Simulation summary

P vacancy near the HfO2/In-terminated InP(001) interface, 8.0 Å into the InP from interface 1, the upper cation-terminated (001) face of InP against HfO2, site bonded to 4 In | HSE06 hybrid DFT (remark: one site in one model; a metastable level; not converged with the cell's size; this method missed its lab check) | vertical trap level above EV of InP, charge state +3 → +2 0.99 eV | E(q = +2, geometry of q = +3) − E(q = +2, relaxed geometry) 0.55 eV | vertical trap level above EV of InP, charge state +2 → +3 -0.23 eV | E(q = +3, geometry of q = +2) − E(q = +3, relaxed geometry) 0.68 eV | mass-weighted atomic displacement on charge capture or emission, ΔQ (+3/+2) 7.7 amu^½ Å